crystal  symmetry  case  method  remark  result
normal spinel magnesium aluminum oxide  -  Pt_Mg center  DD-RSH-CAM  -  dNN(Pt–O) at q = 0 2.06 Å; Pt off-site displacement, q = 0 0.14 Å; dNN(Pt–O) at q = -1 1.99 Å; Pt off-site displacement, q = -1 0.51 Å; dNN(Pt–O) at q = -2 1.90 Å; Pt off-site displacement, q = -2 0.82 Å
surface reaction CoH(PF3)4(ads) → Co(PF3)4(ads) + H(ads) on Co/Si-terminated CoSi(100) initially covered with 5.1 P adatoms per nm²  -  1.56 nm² cell  optB88-vdW//rev-vdW-DF2  this method puts whole depositions too far uphill; the surface itself rearranges  energy change of the surface reaction, each species adsorbed on its own 0.41 eV
α-stannous oxide  -  F_O–N_O complex, charge 0, atom: F with 4 Sn at 2.30 to 2.44 Å, 3 O at 2.57 to 2.64 Å and 1 N at 2.75 Å, part of the defect  PBEsol ΔSCF on r2SCAN geometries  such values missed their lab check, which had only other elements  F 1s BE shift referenced to the fluorine-on-oxygen defect with charge +1 -0.23 eV
tantalum mononitride  P-62m  Ge in solid solution, rich limits set by the pure elements or spontaneous vacancies, ignoring other compounds  RPBE on r2SCAN geometries  not checked against measurements; may not be converged with the cell's size; this route is in doubt  equilibrium activation energy for diffusion by the interstitial mechanism, relative to its most stable site (Ta-rich limit) 7.60 eV; equilibrium activation energy for diffusion by the interstitial mechanism, relative to its most stable site (N-rich limit) 9.56 eV
substitutional hydrogen on an oxygen site, H_O, in amorphous indium tin zinc oxide (In:Sn:Zn = 4:1:1)  -  mean over sites  r2SCAN + transition-state theory  a learned potential made the glass; not checked against measurements; in r2SCAN it would probably ionise first at some sites  log10 rate constant (s⁻¹) at 100 °C for transfer of H from metal to oxygen forming OH, lowest-barrier path, charge state +1 1.9; log10 rate constant (s⁻¹) at 250 °C for transfer of H from metal to oxygen forming OH, lowest-barrier path, charge state +1 5.1; log10 rate constant (s⁻¹) at 400 °C for transfer of H from metal to oxygen forming OH, lowest-barrier path, charge state +1 7.0
a-InGaZnO (In:Ga:Zn = 4:1:1)  -  O atom (of a hydroxyl; neighbours Ga at 1.93 Å (which has 5 O), In at 2.25 Å (6 O); H at 0.971 Å; 0.97 Å from the defect) at interstitial H (charge +1; as a hydroxyl; nearest metals Ga at 2.3 Å, Ga at 2.6 Å, In at 2.7 Å, Zn at 3.2 Å and In at 3.2 Å), 1 eV broadening, energy scale calibrated to ZnO's measured peak  r2SCAN with a full core hole  not checked against measurements; a learned potential made the glass  O K-edge XAS peak cross-section (1st of 3 peaks) 1.78 Mb; peak absorption cross section at the oxygen K edge (2nd peak out of 3) 0.73 Mb; σ_peak (O K-edge XAS, peak 3 of 3) 0.55 Mb
the reaction CH3CH* → CH3C* + H* on Ni/Si-terminated NiSi(010) (axes b < a < c)  -  -  harmonic transition-state theory on rev-vdW-DF2  this method missed its lab check on barriers  log10(kf/s⁻¹) at 200 °C 5.5; log10(kf/s⁻¹) at 300 °C 6.8; log10(kf/s⁻¹) at 400 °C 7.8; 300 °C reverse rate constant per site at unit coverages, log10(k/s⁻¹) 7.9
a-InGaZnO (In:Ga:Zn = 1:1:2)  -  mean spectrum of 64 random O atoms, defect-free, 1 eV broadening, energy scale calibrated to ZnO's measured peak  LAK with a full core hole on r2SCAN geometries  such values missed their lab check; a learned potential made the glass  oxygen K-edge photoabsorption onset (defined by σ reaching 0.25 Mb) 531.92 eV; spectral centroid Ec of the oxygen K-edge absorption in the range 528 to 548 eV 538.51 eV; energy of the sole O K-edge XANES peak 534.4 eV
an extra Na atom in amorphous TiN  -  relaxed from the largest voids, mean over sites  PBEsol on r2SCAN geometries  the same calculation in r2SCAN missed its lab check; a learned potential made the glass; the glass settled further at some sites; an estimate, as the glass settled further at some sites; single hops understate the barrier to diffusion  E_sol at the saddle point of the easiest hop, referenced to bulk Na 2.98 eV
a single Mn adatom at an A step (with a square microfacet) of Ag(111)  -  -  transition-state theory on r2SCAN+rVV10  this method missed its lab check on barriers; the adatom is metastable, as it's lower once it enters or rearranges the surface  k_hop,down per path (T = 25 °C) 230000 s⁻¹; k_hop,down per path (T = 100 °C) 5.7e+06 s⁻¹; k_hop,down per path (T = 250 °C) 2.2e+08 s⁻¹; k_hop,down per path (T = 400 °C) 1.7e+09 s⁻¹
Au(100) slab, initially bare, with H surface coverage of 0.7 atoms per square nanometre  -  1.34 nm² cell  r2SCAN+rVV10  from a provisional projection  average H–Au ICOHP of added H bonded to 2 Au -2.06 eV; mean ICOBI per H–Au bond, added H with 2 Au neighbours 0.29
hexagonal molybdenum ditelluride  -  Rh_Mo center  r2SCAN+rVV10 with HSE06 band edges  less sure for a partly filled d or f shell  (+1/0) level relative to the valence band maximum 0.51 eV; donor ionization energy (+1/0) 0.68 eV; acceptor ionization energy (0/-1) 0.93 eV; (0/-1) level's depth below the conduction band minimum 0.26 eV
amorphous ternary oxide containing gallium and zinc in a mole ratio of 5 to 1  -  O atom (bonded to 3 Ga; 2.05 Å from the defect) at interstitial H (charge +1; as a hydroxyl; nearest metals Ga at 2.3 Å, Ga at 2.4 Å, Ga at 2.7 Å, Ga at 2.9 Å and Ga at 3.1 Å)  HSE06 on r2SCAN geometries  such values missed their lab check; a learned potential made the glass  electric quadrupole coupling constant C_Q of the O-17 nucleus 4.87 MHz
solid C9H27B3N6 (SMILES CN(C)B1N(C)B(N(C)C)N(C)B(N(C)C)N1C)  -  molecular crystal, space group P-1, 2 formula units per primitive cell  PBE0-D4//rev-vdW-DF2  the same calculation in rev-vdW-DF2 missed its lab check on differences between like compounds  enthalpy of sublimation at 298 K 91.9 kJ/mol
amorphous In-Ga-Zn oxide (In:Ga:Zn = 10:1:1)  -  In atom (neighbours O at 2.08, 2.09 and 2.16 Å; H at 1.73 Å; nearest metal In at 3.35 Å; 1.73 Å from the defect) at an O vacancy holding one H (charge +1; as H on metal; the missing O was bonded to 4 In; nearest metals In at 2.0 Å, In at 2.5 Å, In at 2.6 Å, In at 3.4 Å and In at 4.2 Å)  LAK on r2SCAN geometries  such values missed their lab check, which had only other elements; a learned potential made the glass  ¹¹⁵In quadrupolar coupling constant C_Q -394 MHz; electric field gradient asymmetry parameter 0.66
zinc telluride  F-43m  in tension along [110], other stresses relaxed  r2SCAN  -  volumetric strain at a tensile strain of 30% 5.9 %; volumetric strain at a tensile strain of 32.5% 5.7 %
reaction Ni(CH2CHCH2)(Cp)* → Ni(CH2CHCH2)* + (Cp)* on Si-terminated NiSi2(111) precovered with 5.2 CH2CHCH2 per nm²  -  1.15 nm² cell  r2SCAN+rVV10//rev-vdW-DF2  the same calculation in rev-vdW-DF2 missed its lab check on clean surfaces' barriers; counts from the reactant's rearranged layer; the top may be too high, as its layer is in a higher form than the reactant's; the search may have missed a lower arrangement of the layer; a lower path may have been missed; only an estimate, as no saddle converged  energy of the activated complex relative to the reactant in the gas phase 3.83 eV
clean In2O3(111) (bixbyite, space group Ia-3)  -  O atom (in HO2; bonded to O, and to 2 In of the surface) of reacted H2O2 (split into HO2 (on In) and H (on O)), coverage 0.56 per nm²  r2SCAN+rVV10  other products may be lower  O–O bond length 1.47 Å; length of the shortest bond from oxygen to surface indium 2.32 Å; longest adsorbate–surface O–In bond 2.40 Å; height along the surface normal, measured from the adsorbate-free slab's topmost heavy atom 0.4 Å
the aqueous cleavage of the Si-N bond of SiF3-N(CH3)2 (a cluster model of SiCN) by HF  -  3 further explicit waters, etchant at 1 mol/L, associative path  LC-ωPBE-D3(BJ)/SMD//B3LYP-D4  this method missed its lab check  ΔG of the product complex vs. separated reactants (25 °C) -116.8 kJ/mol
the reaction SiH3CH3* → SiH2CH3* + H* on Si-terminated tetragonal MoSi2(112) precovered with 8.1 Cl per nm²  -  1.24 nm² cell  rev-vdW-DF2  this method missed its lab check on clean surfaces' barriers; the surface itself rearranges; the layer has a lower arrangement that the search missed; the layer rearranges into a higher form than its reference, and a lower one may exist; may include a further rebuilding of the surface  reaction barrier measured from the adsorbed reactant 1.68 eV
monoclinic gallia  -  Be_Ga–Si_Ga complex, charge +1, spin 1/2, on the Ga site with 4 O at a mean 1.84 Å and the Ga site with 4 O at a mean 1.84 Å, about Cs symmetry, nucleus: Be with 3 O at 1.60 to 1.64 Å, part of the defect, 2.04 Å from the atom with the most spin  HSE06  -  ⁹Be hyperfine eigenvalue with the smallest magnitude -0.12 MHz; intermediate-magnitude principal ⁹Be hyperfine value 2.66 MHz; ⁹Be hyperfine eigenvalue with the largest magnitude 2.69 MHz
gaseous MnCp(CO)2(NH3)  -  name: amminedicarbonyl(cyclopentadienyl)manganese  G0W0@ωB97X-D3(BJ)//ωB97X-D3(BJ)  not checked against measurements  binding energy of occupied level 19 counted down from the HOMO, degenerate levels counted once 18.0 eV; binding energy of occupied level 20 counted down from the HOMO, degenerate levels counted once 18.0 eV; binding energy of occupied level 21 counted down from the HOMO, degenerate levels counted once 22.5 eV; binding energy of occupied level 22 counted down from the HOMO, degenerate levels counted once 26.9 eV; binding energy of occupied level 23 counted down from the HOMO, degenerate levels counted once 28.9 eV; binding energy of occupied level 24 counted down from the HOMO, degenerate levels counted once 33.1 eV
reaction SiH3CH3* → CH3* + SiH3* on Ni-terminated δ-Ni2Si(100) (axes b < a < c) precovered with 5.7 Cl per nm²  -  1.05 nm² cell  harmonic transition-state theory on optB88-vdW//rev-vdW-DF2  the same calculation in rev-vdW-DF2 missed its lab check on clean surfaces' barriers; the layer rearranges into a higher form than its reference, and a lower one may exist; the barrier may be too low, as DFT didn't follow the whole path  log10(kf/s⁻¹) at 200 °C -1.9; log10(kf/s⁻¹) at 300 °C 0.5; log10(kf/s⁻¹) at 400 °C 2.2; 300 °C reverse rate constant per site at unit coverages, log10(k/s⁻¹) 2.8; log10 γ (reaction probability per gas-phase collision with the surface, no blocking by the layer, 300 °C) -4.1
rutile TiO2  P42/mnm  Fe on Ti's site, net spin 3 μB at charge +1 and 4 μB at charge 0  HISS  one charge is never the lowest (negative U); the spin is unsure; depends on the cell's size; from an extrapolated curve; such values missed their lab check  E_rel (q = +1, from the q = 0 geometry) 1.10 eV; dimensionless Huang–Rhys coupling constant S for the defect relaxing in charge state +1 from its charge 0 geometry 26
near-interface V_Al in a pseudomorphic Al0.25Ga0.75N/GaN(0001) heterostructure  -  4.2 Å into the Al0.25Ga0.75N from interface 1, the Ga face, (0001), of GaN against Al0.25Ga0.75N, at a site bonded to 4 N  HSE06  one site in one model; the defect moves or rebonds away from this site; this method missed its lab check  (+3/+2) charge transition level above the VBM of Al0.25Ga0.75N 1.07 eV; CTL (+3/+2) depth below the Al0.25Ga0.75N CBM 2.64 eV; (+2/0) charge transition level above the VBM of GaN 0.90 eV; CTL (+2/0) depth below the GaN CBM 2.31 eV; (+2/0) charge transition level above the VBM of Al0.25Ga0.75N 1.08 eV; CTL (+2/0) depth below the Al0.25Ga0.75N CBM 2.64 eV
diamond cubic silicon  Fd-3m  S_Si–Te_Si complex, in its lowest form at each charge  r2SCAN  -  relaxation volume at charge +1, Fermi level at the top of the valence band 12.4 Å³; relaxation volume in charge state +1 with the Fermi level at the conduction band minimum 9.6 Å³; strain derivative of the defect formation energy, dE_f/dε, for biaxial tension in the (001) plane, q = +1, EF at the VBM -95 meV/%; minimum ∂E_form/∂ε over orientations, uniaxial tension along [110] with lateral relaxation, charge state +1, Fermi level at Ev -77 meV/%; maximum strain derivative of the defect formation energy over orientations, uniaxial tension along [110], charge state +1, Fermi level at the VBM -11 meV/%
hydroxylated alpha-Al2O3 (0001) carrying 15.3 × 10¹⁴ bridging OH/cm²  -  band of the Mo-F stretch of F bonded to Mo (the higher in wavenumber of 2 such; one mode per cell) at the reacting site before the step O-H* + O-MoF5* → (O)2MoF4* + HF (earlier: MoF6 binds at O-H and loses F as HF), 1.4 nm² cell  r2SCAN+rVV10  -  mean internuclear distance r of the bonds taking part in the stretch 1.870 Å; Cartesian interatomic force constant along the bond 20.5 eV/Å²; relative weight of the specified vibration in the band 76 %
H2O2-induced oxidation in water of the Ge–Si linkage in a GeH2(SiH3)–SiH3 cluster representing SiGe  -  4 further explicit waters, etchant at 1 mol/L, multistep oxidation  ωB97M-V/SMD//B3LYP-D4  this method missed its lab check; the change with temperature is unreliable; ωB97M-V's barriers for Ge and SiGe are far above those from measured etch rates  maximum Gibbs energy rise from the reactants or any minimum to a later transition state at 80 °C 130.5 kJ/mol; lg(k/s⁻¹) per bond from Eyring theory at 80 °C and c(etchant) = 1 mol/L -6.4
monoclinic zirconium oxide  -  Pd_Zr center, net spin 1 μB at charge -1 and 0 μB at charge -2, in a metastable form at charge -1  HSE06  the carrier changes its orbital on the way; such barriers missed their lab check, and real ones can be far lower  ΔEb for e⁻ capture (Marcus), initial charge state -1 1.11 eV
perovskite CaTiO3:Nd,Al (1 Nd_Ca + 1 Al_Ti per 8 f.u.)  -  one quasi-random cell, stress-free, space group P1, pseudocubic axes a ≤ b ≤ c  PBEsol  not checked against measurements  length of lattice vector a 3.794 Å; b lattice parameter 3.799 Å; c 3.809 Å; V per formula unit 54.90 Å³
rock-salt magnesia  -  Li_Mg–Na_Mg complex, charge 0, spin 1, about C2v symmetry, nucleus: Mg with 6 O at 2.02 to 2.14 Å, 2.14 Å from the atom with the most spin, mean of 2 alike  DD-PBE0 on HSE06 geometries  HSE06, which gave the structure, may spread the hole too far  ²⁵Mg NQCC 4.19 MHz; spin density integrated over the atom's Voronoi cell 0.003 electrons
Sc–O bond cleavage in ScF2(H2O)-OSc(OH)2(H2O) (a cluster model of Sc2O3) by HF2⁻ in aqueous solution  -  3 further explicit waters, etchant at 1 mol/L, a path on which the metal first binds the new group  LC-ωPBE-D3(BJ)/SMD//B3LYP-D4  this method missed its lab check; the change with temperature is unreliable; the metal has fewer neighbors than in many solids, so may react far more easily than its film; the metal may hold too few waters; ωB97M-V's barriers on metals are below measured ones; forms with a further bridge, which can be much lower, were left out  lg(k/s⁻¹) per bond from Eyring theory at 80 °C and c(etchant) = 1 mol/L 7.7